With r²SCAN, we obtain for GaTi₄N₃ (#194) (anion: N) a ΔE_rxn for hydrolytic decomposition yielding NH₃ of -1.12 eV per H₂O.